r2SCAN+rVV10 gives PbRb₄Ge₃Br₁₂ (space group Im3̄m, cubic) a n(Rb 4p) per atom summed over filled states of 6.0, an occupied Rb 4p band center relative to the valence band maximum of -11.78 eV, a n(Pb 6s) per atom summed over filled states of 1.9, an occupied Pb 6s band center relative to the valence band maximum of -8.01 eV, a n(Pb 6p) per atom summed over filled states of 1.5 and a n(Ge 4s) per atom summed over filled states of 1.9.
r2SCAN gives CaAl4O7 (space group C2/c) a n(Al 3p) per atom summed over filled states of 0.7, an occupied Al 3p band center relative to the valence band maximum of -3.06 eV, a n(O 2p) per atom summed over filled states of 5.2 and an occupied O 2p band center relative to the valence band maximum of -2.04 eV.
r2SCAN+rVV10 gives KCuCm₂Se₄ (space group Cmcm, orthorhombic) a n(K 3p) per atom summed over filled states of 6.0, an occupied K 3p band center relative to the valence band maximum of -13.69 eV, a n(Cu 3d) per atom summed over filled states of 9.7, an occupied Cu 3d band center relative to the valence band maximum of -1.77 eV, a Cm 6d PDOS per atom integrated over occupied states of 2.0 and a Cm 5f PDOS per atom integrated over occupied states of 7.2.
r2SCAN gives La₅Si₂ (space group C2/c, monoclinic) a n(La 5d) per atom summed over filled states of 2.2, a barycentre of the filled part of the La 5d band referenced to the Fermi energy of -1.28 eV, a n(La 4f) per atom summed over filled states of 0.1, a barycentre of the filled part of the La 4f band referenced to the Fermi energy of -1.04 eV, a n(Si 3p) per atom summed over filled states of 2.9 and a barycentre of the filled part of the Si 3p band referenced to the Fermi energy of -1.77 eV.
r2SCAN predicts that Co₂SiP (space group P2₁/c, monoclinic) has a n(Co 3d) per atom summed over filled states of 8.0, a barycentre of the filled part of the Co 3d band referenced to the Fermi energy of -2.37 eV, a n(Si 3p) per atom summed over filled states of 2.8, a barycentre of the filled part of the Si 3p band referenced to the Fermi energy of -4.46 eV, a n(P 3p) per atom summed over filled states of 3.5 and a barycentre of the filled part of the P 3p band referenced to the Fermi energy of -5.38 eV.
r2SCAN gives Mg2Pt3In (space group Cmmm) a n(Pt 5d) per atom summed over filled states of 9.2, a barycentre of the filled part of the Pt 5d band referenced to the Fermi energy of -3.53 eV, a n(In 5s) per atom summed over filled states of 1.3, a barycentre of the filled part of the In 5s band referenced to the Fermi energy of -6.83 eV, a n(In 5p) per atom summed over filled states of 2.5 and a barycentre of the filled part of the In 5p band referenced to the Fermi energy of -4.33 eV.
r2SCAN gives Ga₂Au₅La (space group Immm, orthorhombic) a n(Ga 4s) per atom summed over filled states of 1.3, a barycentre of the filled part of the Ga 4s band referenced to the Fermi energy of -6.88 eV, a n(Ga 4p) per atom summed over filled states of 2.5 and a barycentre of the filled part of the Ga 4p band referenced to the Fermi energy of -3.49 eV.
r2SCAN predicts that GaCo₅Sc₆ (space group Immm, orthorhombic) has a n(Sc 3d) per atom summed over filled states of 2.0, a barycentre of the filled part of the Sc 3d band referenced to the Fermi energy of -1.78 eV, a n(Co 3d) per atom summed over filled states of 7.8, a barycentre of the filled part of the Co 3d band referenced to the Fermi energy of -1.91 eV, a n(Ga 4s) per atom summed over filled states of 1.3 and a barycentre of the filled part of the Ga 4s band referenced to the Fermi energy of -6.64 eV.
r2SCAN gives Fe₈MnLa₃ (space group R3m, rhombohedral) a n(Fe 3d) per atom summed over filled states of 6.7 and a barycentre of the filled part of the Fe 3d band referenced to the Fermi energy of -2.49 eV.
r2SCAN predicts that Cs2SrMgF6 (space group P4/mmm) has a n(Cs 5p) per atom summed over filled states of 5.9, an occupied Cs 5p band center relative to the valence band maximum of -4.47 eV, a n(F 2p) per atom summed over filled states of 5.8 and an occupied F 2p band center relative to the valence band maximum of -0.83 eV.
r2SCAN gives PdRh₆Ti₅ (space group Immm, orthorhombic) a n(Ti 3d) per atom summed over filled states of 2.7, a barycentre of the filled part of the Ti 3d band referenced to the Fermi energy of -2.86 eV, a n(Rh 4d) per atom summed over filled states of 8.3, a barycentre of the filled part of the Rh 4d band referenced to the Fermi energy of -3.32 eV, a n(Pd 4d) per atom summed over filled states of 9.2 and a barycentre of the filled part of the Pd 4d band referenced to the Fermi energy of -3.55 eV.
r2SCAN predicts that Sc8FeBi2 (space group Immm) has a n(Bi 6p) per atom summed over filled states of 4.0 and a barycentre of the filled part of the Bi 6p band referenced to the Fermi energy of -3.67 eV.